DFT-HSE06 predicts that TiPt6Pd in P4/mmm (-1% biaxial strain in the (001) plane) has a lowest optical phonon at the zone centre (negative if imaginary) of 86.15 cm⁻¹. DFT-PBEsol predicts that LaSe2 in Immm, No. 71 has a lowest optical phonon at the zone centre (negative if imaginary) of 29.72 cm⁻¹. DFT-PBEsol gives Bi2V2ZrSc in I4mm, No. 107 a lowest optical phonon at the zone centre (negative if imaginary) of 70.08 cm⁻¹. DFT-PBEsol predicts that Rb2YScSe4 in P2/m (+2.4% uniaxial strain along [001]) has a lowest optical phonon at the zone centre (negative if imaginary) of 59.20 cm⁻¹, a mean electronic relative permittivity of 6.140 and a long-wavelength refractive index (mean over directions) of 2.478. DFT-HSE06 predicts that Pd9Al2Cd in P-3m1 has a lowest optical phonon at the zone centre (negative if imaginary) of -38.19 cm⁻¹. DFT-PBEsol gives Ga2ZnTa in P4/mmm, No. 123 a lowest optical phonon at the zone centre (negative if imaginary) of 120.9 cm⁻¹, a resistivity from phonons at 300 K (in the basal plane) of 21.34 μΩ cm, a resistivity from phonons at 300 K (along c) of 19.31 μΩ cm, an electron-phonon coupling constant λ of 0.844 and an electrons' mean free path at 300 K of 4.755 nm. SevenNet-l3i5 (machine-learned potential) gives PtHfO4 in I4_1md, No. 109 a lowest optical phonon at the zone centre (negative if imaginary) of 78.68 cm⁻¹. SevenNet-l3i5 (machine-learned potential) predicts that Hf2MnRh in P4/mmm has a lowest optical phonon at the zone centre (negative if imaginary) of 33.04 cm⁻¹. DFT-r2SCAN gives InAl2B2As5 in R3m (+3.38% shear strain between [11-20] and [0001]) a lowest optical phonon at the zone centre (negative if imaginary) of 39.13 cm⁻¹. DFT-PBEsol gives Ca2BaP2 in P-3m1, No. 164 a lowest optical phonon at the zone centre (negative if imaginary) of 83.47 cm⁻¹, a mean electronic relative permittivity of 7.052 and a long-wavelength refractive index (mean over directions) of 2.655. DFT-HSE06 predicts that CuAuSrSi2 in I-4m2, No. 119 (-0.8% uniaxial strain parallel to [001]) has a lowest optical phonon at the zone centre (negative if imaginary) of 71.87 cm⁻¹. r²SCAN+rVV10 gives PbSnSi2Se6 in P312, No. 149 a lowest optical phonon at the zone centre (negative if imaginary) of 34.32 cm⁻¹. DFT-HSE06 gives Mg3HgSe2Te2 in R3m a lowest optical phonon at the zone centre (negative if imaginary) of 24.29 cm⁻¹. DFT-PBEsol predicts that PtSe in R3m, No. 160 (biaxially strained by +3% in the (0001) plane, cell otherwise fixed) has a lowest optical phonon at the zone centre (negative if imaginary) of 70.96 cm⁻¹. GAM predicts that Ga2InP3 in I-4m2, No. 119 (under 8 GPa pressure) has a lowest optical phonon at the zone centre (negative if imaginary) of 72.24 cm⁻¹. DFT-PBEsol predicts that Sr2Sb2O7 in Imma, No. 74 (biaxially strained by -2.4% in the (001) plane, cell otherwise fixed) has a lowest optical phonon at the zone centre (negative if imaginary) of 61.67 cm⁻¹, a mean electronic relative permittivity of 4.011 and a long-wavelength refractive index (mean over directions) of 2.003. DFT-PBEsol predicts that Al3GaN3P in Amm2, No. 38 (under 6 GPa pressure) has a lowest optical phonon at the zone centre (negative if imaginary) of 77.30 cm⁻¹. DFT-r2SCAN predicts that YLuV2Se8 in I-4 has a lowest optical phonon at the zone centre (negative if imaginary) of 45.88 cm⁻¹. DFT-PBEsol gives Al2SSe2 in Imm2 a lowest optical phonon at the zone centre (negative if imaginary) of 84.10 cm⁻¹, a mean electronic relative permittivity of 5.824 and a long-wavelength refractive index (mean over directions) of 2.413. PET-OMat-S (machine-learned potential) predicts that InHgMoF6 in P312, No. 149 (in the MoZnInF6 lattice) has a lowest optical phonon at the zone centre (negative if imaginary) of -25.64 cm⁻¹. PET-MAD-S 1.6 (machine-learned potential) predicts that GaZrCa in P4/nmm, No. 129 has a lowest optical phonon at the zone centre (negative if imaginary) of 71.15 cm⁻¹. DFT-PBEsol gives ZrSi2 in Cmcm (-3% uniaxial strain along [100]) a lowest optical phonon at the zone centre (negative if imaginary) of 159.8 cm⁻¹. DFT-PBEsol gives A15 IrMo3 (uniaxial ε_[111] = +2%, ε⊥ = 0) a lowest optical phonon at the zone centre (negative if imaginary) of 83.24 cm⁻¹. r²SCAN+rVV10 gives Bi2BaSe4 in R-3m, No. 166 a lowest optical phonon at the zone centre (negative if imaginary) of 26.46 cm⁻¹. DFT-r2SCAN gives LaPt3Al2 in P6/mmm (+2.25% shear strain between [0001] and [11-20]) a lowest optical phonon at the zone centre (negative if imaginary) of 12.22 cm⁻¹. DFT-PBEsol predicts that InB3As4 in P-4m2, No. 115 has a lowest optical phonon at the zone centre (negative if imaginary) of 45.75 cm⁻¹. DFT-HSE06 predicts that IrCrTa2 in P4/mmm, No. 123 (-3.6% biaxial strain parallel to (001)) has a lowest optical phonon at the zone centre (negative if imaginary) of 112.0 cm⁻¹. DFT-PBEsol predicts that KZn2BO3Cl2 in R32 has a lowest optical phonon at the zone centre (negative if imaginary) of 44.09 cm⁻¹, a mean electronic relative permittivity of 2.542, a long-wavelength refractive index (mean over directions) of 1.594 and a birefringence (extraordinary less ordinary index) of -0.006. DFT-PBEsol gives CdSn2Pb2Te5 in P3m1, No. 156 a lowest optical phonon at the zone centre (negative if imaginary) of 20.89 cm⁻¹. DFT-r2SCAN predicts that InAlY2O6 in P2_1/c, No. 14 has a lowest optical phonon at the zone centre (negative if imaginary) of 101.2 cm⁻¹, a mean electronic relative permittivity of 4.021 and a long-wavelength refractive index (mean over directions) of 2.005. HSE06+D3 predicts that H2HgF4 in C2/m (at 3 GPa) has a lowest optical phonon at the zone centre (negative if imaginary) of 107.3 cm⁻¹. DFT-PBEsol predicts that B3N2P in I-4m2, No. 119 has a lowest optical phonon at the zone centre (negative if imaginary) of 349.0 cm⁻¹, a mean electronic relative permittivity of 7.927, a mean lattice thermal conductivity at 300 K of 195.9 W/(m K), a lattice thermal conductivity across the c axis at 300 K of 220.0 W/(m K), a mean lattice thermal conductivity at 300 K with a single isotope of each element of 215.2 W/(m K) and a long-wavelength refractive index (mean over directions) of 2.816.